We ran DD-r2SCANH with spin-orbit coupling on AsLiO5Ti (Pnma) and found that its calculated band gap is 6.49 eV.